formula, space group, system, functional, band gap of the r2SCAN run from which G0W0 starts [eV]
NiTeO3, P63, start: r²SCAN, DFT (r2SCAN), 2.64